aqueous species WF2(OH)3(H2O)⁻, octahedral triplet, two unpaired electrons by B3LYP-D4/C-PCM with no outer waters → W–F bond length 2.045 Å, smallest W–O bond length to a hydroxido ligand 1.949 Å, longest W–OH bond length 1.992 Å, r(W–O_water) 2.312 Å